Calculated properties

formula, symmetry, system, functional, remark, ΔEf [eV/atom]
BaBiN3, Pm-3m, -, PET-MAD-S 1.6 (machine-learned potential), -, 0.74
WPtCu, P4/nmm, -, PBEsol, -, -0.16
Fe3Co3Pt2, Pmm2, 1 + 1 superlattice, MS-B86bl, doubtful: it includes the strain energy of another functional's geometry, -0.09
BiNbO4 (bismuth orthoniobate), Cmc21, -, r2SCAN, -, -2.33
ZrSnS2Te2, Cm, -, vdW-DF2, doubtful: it includes the strain energy of another functional's geometry, -0.68
NbPd3, Pmmn, -, r2SCAN, -, -0.45
Cd2CsRbSb2, P4mm, -, PET-OMAD-S (machine-learned potential), -, -0.40
Br2HSc, P63/mmc, -, vdW-DF-C09, doubtful: it includes the strain energy of another functional's geometry, -1.86